{"formula": "monoclinic OsScLi4O6", "sg": "C2, monoclinic", "xc": "DFT (r2SCAN)", "mean Bader charge (Li) [e]": 0.90, "mean Bader charge (Sc) [e]": 2.05, "mean Bader charge (Os) [e]": 2.23, "mean Bader charge (O) [e]": -1.32}
{"formula": "tetragonal SnIrCa", "sg": "P4/nmm, tetragonal", "xc": "DFT (r2SCAN)", "electrons per atom (filled shells, Ir 5d)": 8.3, "band centre from the Fermi level (filled shells, Ir 5d) [eV]": -2.79, "electrons per atom (filled shells, Sn 5s)": 1.6, "band centre from the Fermi level (filled shells, Sn 5s) [eV]": -7.98, "electrons per atom (filled shells, Sn 5p)": 3.3, "band centre from the Fermi level (filled shells, Sn 5p) [eV]": -3.11}
{"formula": "rhombohedral TiAl2MnO6", "sg": "R3, rhombohedral", "xc": "hybrid DFT (HSE06)", "calculated band gap [eV]": 3.49}
{"formula": "orthorhombic AlGa5Sc6", "sg": "Immm, orthorhombic", "xc": "DFT (r2SCAN)", "field gradient Vzz (Al) [×10²¹ V/m²]": -0.18, "field gradient's asymmetry (Al)": 0.03, "quadrupole coupling size (Al) [MHz]": 0.629, "highest NQR line (Al) [MHz]": 0.189}
{"formula": "V2O3(SeO3)2", "sg": "P21/c", "xc": "hybrid DFT (HSE06)", "calculated least direct gap [eV]": 3.30, "calculated band gap with spin-orbit coupling [eV]": 3.30}
{"formula": "tetragonal Ga3Cu4NiY2", "sg": "P-4m2, tetragonal", "xc": "DFT (r2SCAN)", "electrons per atom (filled shells, Ga 4s)": 1.3, "band centre from the Fermi level (filled shells, Ga 4s) [eV]": -6.80, "electrons per atom (filled shells, Ga 4p)": 2.7, "band centre from the Fermi level (filled shells, Ga 4p) [eV]": -2.76}
{"formula": "monoclinic NiMgP2O7", "sg": "P2_1/c, monoclinic", "xc": "hybrid DFT (HSE06)", "sizes of the largest moments within atomic spheres (Ni) [μB]": 1.75}
{"formula": "tetragonal Rh12TaSc3", "sg": "P4/mmm, tetragonal", "xc": "DFT (r2SCAN)", "states at Fermi level with spin-orbit coupling [per eV per atom]": 0.87, "cohesive energy with spin-orbit coupling [eV/atom]": 5.81}